compound, case, method, remark, Fermi level above the 4H-SiC VBM at which charge states -1 and -2 have equal formation energy [eV]
a C vacancy near the interface of nitrided SiO2 on the polar faces of 4H-SiC, "3.2 Å into the 4H-SiC from interface 2, the C face, (000-1), of 4H-SiC against nitrided SiO2, at a site bonded to 4 Si", HISS, one site in one model; includes a wider rearrangement of the stack; involves a charge that breaks a bond of the interface's own; the same calculation in HSE06 missed its lab check, 3.58